Computed values

1. ZnRh2Y3Mg3 (P-62m, No. 189), (10-10) slab, 19.2 Å film: DFT (PBEsol) mean density of states in a window of roughly ±0.2 eV centred on EF 0.687 states/eV per atom